We ran HSE06+D3 on PdSe2Br6 [P-1] (at 4 GPa) and found that its volume is 26.0 Å³/atom.

When ordered MgS₀.₂₅Se₀.₇₅ [Pm3̄m] (uniaxial strain ∥ [110]: -0.8%) is calculated with r2SCAN, the lowest optical phonon at the zone centre (negative if imaginary) is 77.60 cm⁻¹.

We ran PET-MAD-S 1.6 (machine-learned potential) on InGaAlBAsN₃ [P1] and found that its bulk modulus is 152 GPa.

We ran OFR2 on ZrSn₂O₆ [P3̄1m] and found that its energy of formation is -2.27 eV/atom.

We ran r2SCAN on ZrS₂ (zirconium(IV) sulfide) [Fd3̄m] and found that its lowest optical phonon at the zone centre (negative if imaginary) is 59.21 cm⁻¹, its mean lattice thermal conductivity at 300 K is 4.788 W/(m K) and its mean lattice thermal conductivity at 300 K with a single isotope of each element is 4.839 W/(m K). Experiment gives ZrS2 (P-3m1) a thermal conductivity of 2.22 W/(m K).

We ran PBEsol on Sr₅Ca₃N₄Se [Cm] and found that its volume is 24.9 Å³/atom.

When BaRuCdH6 [Cm] is calculated with r2SCAN, the lattice constant a is 8.355 Å, the lattice constant b is 5.063 Å, the lattice constant c is 5.177 Å, the density is 5.426 g/cm³, the mean distance to the nearest neighbour is 1.818 Å and the β of the conventional cell is 94.20 °.

We ran LDA on KNaZnTe2 [I-4m2] and found that its lowest optical phonon at the zone centre (negative if imaginary) is 60.46 cm⁻¹.